First-principles data

Cs2K2ZnSb2 (R-3m, rhombohedral), neutral vacancy on the antimony sublattice, 28-atom simulation cell by r²SCAN → average outward movement of the atoms coordinating the defect site 0.113 Å, max. displacement of host atoms 0.633 Å
BiAs3 (R-3m) by r²SCAN (remark: doubtful: it relaxed to a cell whose proportions differ from the given one's by over 8%) → electronic density of states near the Fermi level (within about 0.2 eV) 0.112 states/eV per atom